Calculated properties

Formula, Space group, Theory, Mean separation ⟨d⟩ between vanadium and its 12 closest neighbors [Å]
VWIrRh5, Amm2, DFT (r2SCAN), 2.691
GeHfNb₃Si₂V₂, Amm2, DFT (r2SCAN), 2.843
Cr₃Rh₂₀V, Fmm2, DFT (r2SCAN), 2.667
Ni₄Pt₈Ta₃V, I222, DFT (r2SCAN), 2.713